formula, system, method, remark, result
"Si0.5Ge0.5(100), with OH on each dimer's Si and H on its Ge, on alternate sides of the row", "etch step (*Ge)(*GeH)(*Si)Si(OH) + H2O(g) + H2O(g) → (*GeH)(*Si)Si(OH)2 + *GeH + H2O(g) (H2O breaking the Si-Ge back bond, with a second H2O as the proton's relay), at the Si that starts bonded to O at 1.66, Si at 2.36, Ge at 2.39 and Ge at 2.47 Å, whose 2.39 Å bond breaks, 1.22 nm² cell", transition-state theory on HSE06-D3(BJ)//r²SCAN+rVV10, r2SCAN+rVV10 missed its lab check on barriers; a higher saddle may lie on the way; a lower path may exist; one random arrangement of the alloy, "log10 k (k in s⁻¹, reaction from the adsorbed state, 25 °C) -18.4; log10 k (k in s⁻¹, reaction from the adsorbed state, 250 °C) -5.8; log10 k (k in s⁻¹, reaction from the adsorbed state, 600 °C) 0.8"
"H/Si(111) surface, H-covered everywhere but the reaction site", "reaction SiCl4(g) → SiCl3* + Cl* (dissociative adsorption) at two neighbouring top atoms (bare Si and bare Si), cell cross-section 1.15 nm² parallel to the surface", transition-state theory on HSE06-D3(BJ)//r²SCAN+rVV10, r2SCAN+rVV10 missed its lab check on barriers, "log10 of the surface reaction rate constant in s⁻¹, starting from the adsorbed state, at 800 °C 10.3; log10 of the surface reaction rate constant in s⁻¹, starting from the adsorbed state, at 1000 °C 10.6"